First-principles data

Formula	Space group	Method	Remark	Compression modulus [GPa]
Ag2MnSiS4	I-42m	hybrid DFT (HSE06)	-	61
FeMnCo2Ni8	P-31m	MEAM (force field)	-	189
Sc4InGaN2	P-6m2	DFT (PBEsol)	-	112
CaIrSn3	I4mm	DFT (PBEsol)	-	78
Sr2Ti2AsSbOF2	I4mm	SevenNet-0 (machine-learned potential)	-	72
Sr4O3F2	C2/m	SevenNet-l3i5+D3(BJ) (machine-learned potential)	-	64
CaIn2Ir4Ge4	I-42m	DFT (PBEsol)	-	149
MgCdS2	Cm	DFT (r2SCAN)	-	60
Mg4IrPtSi2	P-6m2	PET-OMat-S (machine-learned potential)	-	100
AgZn2AlSe4	I-42m	SevenNet-l3i5 (machine-learned potential)	-	54
NbIr2Cu	I4/mmm	PET-OMat-S (machine-learned potential)	-	246
InGaNb2O8	P2	SevenNet-0 (machine-learned potential)	-	164
Zn3TeS2	Cmc21	Stillinger-Weber (force field)	-	86
ZrVMoGe2	Pmc21	PET-OMat-S (machine-learned potential)	-	154
Ru3CoRh2Al6	Cmmm	PET-OMat-S (machine-learned potential)	-	188
MnFe2CoNi2	P4mm	PET-OMat-S (machine-learned potential)	-	135
Mg3Au2InGe3	Cm	MACE-MPA-0 (machine-learned potential)	-	57
Nb6NiCu	I4/mmm	DFT (PBEsol)	-	185
Ru5Pt	P-6m2	DFT (PBEsol)	-	333
Cs2NaMnH6	P-3m1	DFT (PBEsol)	-	12
Mg4La3Ag4	Immm	PET-OMat-S (machine-learned potential)	-	47
TiMnGaC	P6_3mc	DFT (r2SCAN)	doubtful	110
Cd3Hg2S4Se	I-4m2	Stillinger-Weber (force field)	-	60
Cs2NiCl5	I4mm	DFT (PBEsol)	-	12